{"compound": "TiAs (titanium monoarsenide)", "space_group": "No. 225", "method": "DFT (r2SCAN)", "cell volume per atom [A^3/atom]": 17}
{"compound": "Ag3CrF6", "space_group": "P21/c", "method": "DFT (r2SCAN)", "cell volume per atom [A^3/atom]": 14}
{"compound": "LaAgAlTaO6", "space_group": "No. 216", "method": "DFT (r2SCAN)", "cell volume per atom [A^3/atom]": 12}
{"compound": "SrCu2GeSe4", "space_group": "No. 121", "method": "r2SCANh", "cell volume per atom [A^3/atom]": 24}
{"compound": "Na2Th2Ir5Si5 (sodium thorium iridium silicide)", "space_group": "No. 123", "method": "r2SCAN+rVV10", "cell volume per atom [A^3/atom]": 19}
{"compound": "CeIr3B (cerium iridium boride)", "space_group": "No. 8", "method": "DFT (r2SCAN)", "cell volume per atom [A^3/atom]": 15}
{"compound": "Ti-Au-Zn-Al compound Ti3Au2ZnAl6", "space_group": "No. 123", "method": "r2SCAN+rVV10", "cell volume per atom [A^3/atom]": 15}
{"compound": "KWO3F", "space_group": "No. 174", "method": "DFT (r2SCAN)", "cell volume per atom [A^3/atom]": 16}
{"compound": "LiY4GaSi2 (lithium yttrium gallium silicide)", "space_group": "No. 140", "method": "DFT (r2SCAN)", "cell volume per atom [A^3/atom]": 24}
{"compound": "TiSi31", "space_group": "I-43m", "method": "DFT (r2SCAN)", "cell volume per atom [A^3/atom]": 20}
{"compound": "LaAuO", "space_group": "P4/nmm", "method": "DFT (r2SCAN)", "cell volume per atom [A^3/atom]": 21}
{"compound": "Au2AlO2 (gold aluminum oxide)", "space_group": "No. 164", "method": "DFT (r2SCAN)", "cell volume per atom [A^3/atom]": 12}
{"compound": "Zr2Ta2C3 (zirconium tantalum carbide)", "space_group": "No. 166", "method": "DFT (r2SCAN)", "cell volume per atom [A^3/atom]": 13}
{"compound": "wurtzite-derived Zn2PN3", "method": "DFT (r2SCAN)", "cell volume per atom [A^3/atom]": 10}
{"compound": "Li-Hf-Ti-Al compound Li2HfTiAl4", "space_group": "No. 123", "method": "DFT (r2SCAN)", "cell volume per atom [A^3/atom]": 16}
{"compound": "CuZn19SnGe19N40", "space_group": "No. 1", "method": "DFT (r2SCAN)", "cell volume per atom [A^3/atom]": 11}